A surface Ga atom (bonded to 3 As, and to O of the adsorbate; 0.5 Å below the adsorbate-free surface's top heavy atom) beside intact adsorbed iPrOH on clean (110)-oriented GaAs surface (adsorbate coverage of 0.74 per nm²) was studied in r2SCAN+rVV10, where its min. Ga-As bond distance equals 2.43 Å, its longest Ga–As bond length equals 2.45 Å and its distance from surface Ga to the bonded O atom of the adsorbate equals 2.06 Å.